Task: estimate the PBEsol result for Ti2FeNiPbSb (R3m).
Answer: rigidity modulus 52 GPa and Young's modulus E 138 GPa

Task: estimate the r2SCAN+rVV10 result for RhZrTe4 (C2/m).
Answer: formation energy -0.74 eV/atom

Task: estimate the r2SCAN+U+rVV10 result for Bi2VO4 (P2/m).
Answer: formation energy -1.70 eV/atom

Task: estimate the r2SCAN+rVV10 result for SnWO3 (P1).
Answer: formation energy -1.86 eV/atom

Task: estimate the r2SCAN+rVV10 result for AlCrO4F (Pnnm).
Answer: cell volume per atom 14.3 Å³/atom

Q: What does r2SCAN give for Li2Fe3N3 (Cmcm)?
A: The formation energy is -0.28 eV/atom.

Q: What does HSEsol give for Cs2AgInCl6 double perovskite (Fm-3m)?
A: The computed energy band gap is 2.33 eV.

Q: What does r2SCAN give for NbFe2Rh3 (P4mm) (remark: the magnetic order is undecided)?
A: The total magnetic moment per atom is 0.95 μB/atom.

Task: estimate the r2SCAN result for Ca2OSe (Pnma).
Answer: computed minimum direct energy gap 3.03 eV

Q: What does r2SCAN give for Hf2Zr2CN3 (R-3m)?
A: The calculated density is 10.21 g/cm3, the energy above the convex hull of competing phases is 16 meV atom⁻¹, the E_coh is 7.51 eV/atom and the DOS at the Fermi level is 0.27 per eV per atom.

Q: What does r2SCAN give for GaAl3O6 (P-3m1)?
A: The formation energy is -2.73 eV/atom.

Q: What does r2SCAN give for SrMnN2 (P4/nmm)?
A: The total magnetic moment per atom is 0.00 μB/atom.

Task: estimate the r2SCAN+U result for NiHf2O5 (P21/c).
Answer: total magnetic moment per atom 0.00 μB/atom

Task: estimate the r2SCAN result for GdAlO2 (P-3).
Answer: maximum local magnetic moment 7.27 Bohr magnetons, μ_0M_s 0.00 T, spin polarization ratio at the Fermi energy (absolute value) 0.00 % and energy of the lowest non-ferromagnetic order relative to the ferromagnetic state -15 meV per magnetic atom

Task: estimate the r2SCAN+rVV10 result for the RbCdInBi2 (001) surface (P2/m).
Answer: γ_surf 0.37 J/m^2

Q: What does r2SCAN give for BeAl2C2 (P-3m1)?
A: The formation energy is 0.18 eV/atom.